Simulation summary

IrTl3Na3O8 in R-3m by r²SCAN -> states at the Fermi level per eV per atom of its element (Tl 6s) 0.063, states at the Fermi level per eV per atom of its element (Tl 6p) 0.036, states at the Fermi level per eV per atom of its element (Ir 5d) 1.98, states at the Fermi level per eV per atom of its element (O 2p) 0.18
Pd3ErS4 in Pm-3n by HSE (remark: 4f levels left out) -> calculated band gap 0.00 eV
GdK3I6 in C2 by r2SCAN+rVV10 -> hole mass (at 3° from the normal to the ab plane) 1.2 m_e, hole mass (at 3° from a) 4.3 m_e, hole mass (along b) 6.9 m_e
Ca2Pd4SnGe3 in P-4m2 by r²SCAN -> bulk modulus 97 GPa
Y3Rh2Si2 in Pbcm by r²SCAN -> hydrostatic bulk modulus 100 GPa
AlTlLi2Te4 in I-4 by r2SCAN+rVV10 -> mean Bader charge (Li) 0.87 e, mean Bader charge (Tl) 0.48 e, mean Bader charge (Al) 2.02 e, mean Bader charge (Te) -1.06 e
ordered Hf0.5Zr0.5AuGa in P-6m2 by r²SCAN -> quadrupole coupling size (Zr) 27.8 MHz, highest NQR line (Zr) 8.34 MHz, field gradient Vzz (Ga) 7.60 ×10²¹ V/m², field gradient's asymmetry (Ga) 0.00, quadrupole coupling size (Ga) 31.4 MHz, highest NQR line (Ga) 15.7 MHz
NpP2S7 in Fddd by r2SCAN+rVV10 -> sizes of spin moments (with spin-orbit coupling, Np) 2.81 μB, net spin moment (with spin-orbit coupling) 2.87 μB per formula unit